{"formula": "Sr2Pd4AsP3", "sg": "P-4m2, no. 115", "xc": "r2SCAN meta-GGA", "shear modulus [GPa]": 36.7, "Young's modulus [GPa]": 98.7, "Poisson ratio": 0.35, "density [g/cm³]": 6.87, "hydrostatic bulk modulus [GPa]": 106, "universal anisotropy index": 0.13}
{"formula": "Ca2Pd4Zn3", "sg": "Cmce, no. 64", "xc": "r2SCAN meta-GGA", "states at the Fermi level per eV per atom of its element (Ca 3d)": 0.27, "states at the Fermi level per eV per atom of its element (Pd 4d)": 0.12, "states at the Fermi level per eV per atom of its element (Zn 3d)": 0.006}
{"formula": "CrCm2N4", "sg": "Pnma", "xc": "r2SCAN meta-GGA", "field gradient Vzz (Cr) [×10²¹ V/m²]": -2.98, "field gradient's asymmetry (Cr)": 0.54, "quadrupole coupling size (Cr) [MHz]": 10.8, "highest NQR line (Cr) [MHz]": 5.65}
{"formula": "TlSr2MnO5", "sg": "P4/mmm, no. 123", "xc": "r²SCAN+U", "distance to the next valence band of its spin [eV]": 0.43}
{"formula": "La3Mn4Sn4", "sg": "Immm, no. 71", "xc": "r2SCAN meta-GGA", "elastic constant (C11) [GPa]": 131, "elastic constant (C12) [GPa]": 48.5, "elastic constant (C13) [GPa]": 35.0, "elastic constant (C22) [GPa]": 103, "elastic constant (C23) [GPa]": 29.8, "elastic constant (C33) [GPa]": 136}
{"formula": "C16H8Br2O4", "sg": "C2/c, no. 15", "xc": "r²SCAN+rVV10", "energy above hull [meV/atom]": 394, "cohesive energy [eV/atom]": 5.27, "density [g/cm³]": 2.07}
{"formula": "PbBeCrF6", "sg": "P1", "xc": "r²SCAN+U", "electron mass within layers [m_e]": 2.8, "electron density of states mass [m_e]": 2.3, "effective density of conduction states at 300 K [per cm³]": 9e+19, "distance to the next conduction band of its spin [eV]": 0.44, "hole density of states mass [m_e]": 28, "effective density of valence states at 300 K [per cm³]": 3.8e+21}
{"formula": "Fe7Pd6", "sg": "Pbam, no. 55", "xc": "r2SCAN meta-GGA", "magnetisation [T]": 1.48, "spin polarisation at Fermi level [%]": -48}